Simulation summary

## dissociative attachment process e + TiI2 → I + TiI⁻ in the gas phase
CCSD(T)//ωB97X-D3(BJ) results
remark: not checked against measurements
thermochemical threshold energy at 0 K: 2.26 eV

## the gas-phase ion-pair formation e⁻ + RuBr2 → RuBr⁺ + Br⁻ + e⁻
B2GP-PLYP-D3(BJ)//ωB97X-D3(BJ) results
remark: not checked against measurements
thermochemical threshold energy at 0 K: 8.15 eV

## gas-phase dissociative electron attachment e⁻ + InMe(AsH3) → InMe⁻ + AsH3
CCSD(T)//ωB97X-D3(BJ) results
remark: not checked against measurements
thermochemical threshold energy at 0 K: -0.05 eV

## the gas-phase dissociative ionization e⁻ + AsOI → AsI + O⁺ + 2 e⁻
r²SCAN-D4//ωB97X-D3(BJ) results
remark: not checked against measurements
thermochemical threshold energy at 0 K: 18.73 eV

## electron-induced dipolar dissociation of gaseous SiH(SH) into SiH⁺ and SH⁻
CCSD(T)//ωB97X-D3(BJ) results
remark: not checked against measurements
thermochemical threshold energy at 0 K: 9.44 eV

## the gas-phase dissociative electron attachment e⁻ + TiCl3(O2CH) → TiCl3⁻ + O2CH
B2GP-PLYP-D3(BJ)//ωB97X-D3(BJ) results
remark: not checked against measurements
thermochemical threshold energy at 0 K: 2.31 eV

## reaction CrO2Br(g) + e⁻ → CrO2(g) + Br⁻(g)
CCSD(T)//ωB97X-D3(BJ) results
remark: not checked against measurements; some of this molecule's thresholds have a large triples correction; spin-contaminated
thermochemical threshold energy at 0 K: -0.19 eV

## the gas-phase dissociative ionization e⁻ + GeFI2 → GeFI + I⁺ + 2 e⁻
PBE0-D3(BJ)//ωB97X-D3(BJ) results
remark: not checked against measurements
thermochemical threshold energy at 0 K: 11.37 eV

## the gas-phase dissociative ionization e⁻ + nPrCOOH → CH3CH2CH2CO2 + H⁺ + 2 e⁻, parent molecule: butyric acid
CCSD(T)//ωB97X-D3(BJ) results
thermochemical threshold energy at 0 K: 18.28 eV

## gas-phase dissociative electron attachment e⁻ + (SiMe2OMe)2O → CH3OSi(CH3)2OSi(CH3)2OCH2⁻ (rearranged) + H, parent molecule: 1,3-dimethoxytetramethyldisiloxane
r²SCAN-D4//ωB97X-D3(BJ) results
remark: not checked against measurements
thermochemical threshold energy at 0 K: 2.51 eV

## dissociative electron capture by gaseous AlH2(NH2) to form the AlH2⁻ anion and neutral NH2
PBE0-D3(BJ)//ωB97X-D3(BJ) results
remark: not checked against measurements
thermochemical threshold energy at 0 K: 3.46 eV

## gas-phase dissociative ionization e⁻ + Mo(NtBu)2H → Mo(NtBu)2 + H⁺ + 2 e⁻
B2GP-PLYP-D3(BJ)//ωB97X-D3(BJ) results
remark: not checked against measurements; a ground state's spin is unsure
thermochemical threshold energy at 0 K: 16.77 eV

## gas-phase dissociative electron attachment e⁻ + MeSH → SMe⁻ + H, parent molecule: methanethiol
r²SCAN-D4//ωB97X-D3(BJ) results
remark: not checked against measurements
thermochemical threshold energy at 0 K: 1.85 eV

## gas-phase reaction e + Te(CF3)Cl → Te(CF3) + Cl⁺ + 2e
r²SCAN-D4//ωB97X-D3(BJ) results
remark: not checked against measurements
thermochemical threshold energy at 0 K: 15.61 eV

## gas-phase dissociative ionization e⁻ + AlH(OMe)2 → Al(OMe)2 + H⁺ + 2 e⁻
CCSD(T)//ωB97X-D3(BJ) results
remark: not checked against measurements
thermochemical threshold energy at 0 K: 17.28 eV

## electron attachment to an isolated Se(OH)2 molecule with dissociation into neutral Se(OH) and the OH⁻ anion
r²SCAN-D4//ωB97X-D3(BJ) results
remark: not checked against measurements
thermochemical threshold energy at 0 K: 1.19 eV

## the gas-phase dissociative electron attachment e⁻ + AlMe(acac) → AlMe + acac⁻, acac: acetylacetonato
r²SCAN-D4//ωB97X-D3(BJ) results
remark: not checked against measurements
thermochemical threshold energy at 0 K: 1.60 eV

## gas-phase dissociative ionization e⁻ + SiMe2(SMe) → SiMe(SMe) + CH3⁺ + 2 e⁻
r²SCAN-D4//ωB97X-D3(BJ) results
remark: not checked against measurements
thermochemical threshold energy at 0 K: 12.36 eV

## gas-phase dissociative ionization e⁻ + SiEt(NMe2)3 → SiEt(NMe2)2 + NMe2⁺ + 2 e⁻
PBE0-D3(BJ)//ωB97X-D3(BJ) results
remark: not checked against measurements; a ground state's spin is unsure; the ion is taken intact, though it has a lower isomer
thermochemical threshold energy at 0 K: 12.61 eV

## gas-phase dissociative ionization e⁻ + InMe3(NH3) → InMe2(NH3) + CH3⁺ + 2 e⁻
ωB97M-V//ωB97X-D3(BJ) results
remark: not checked against measurements
thermochemical threshold energy at 0 K: 12.60 eV

## gas-phase electron-impact dissociative ionization SiCl(NH2)2 + e⁻ → NH2⁺ + SiCl(NH2) + 2e⁻
ωB97M-V//ωB97X-D3(BJ) results
remark: not checked against measurements
thermochemical threshold energy at 0 K: 13.47 eV

## gas-phase dissociative electron attachment e⁻ + SiH2(iPr) → SiH(iPr)⁻ + H
r²SCAN-D4//ωB97X-D3(BJ) results
remark: not checked against measurements
thermochemical threshold energy at 0 K: 2.02 eV

## gas-phase dipolar dissociation e⁻ + MoBr2(CO)4 → MoBr2(CO)3⁻ + CO⁺ + e⁻
r²SCAN-D4//ωB97X-D3(BJ) results
remark: not checked against measurements
thermochemical threshold energy at 0 K: 11.55 eV

## electron-impact cracking of CuCl(NH3) gas to CuCl⁺ + NH3 + 2e⁻
ωB97M-V//ωB97X-D3(BJ) results
remark: not checked against measurements
thermochemical threshold energy at 0 K: 11.77 eV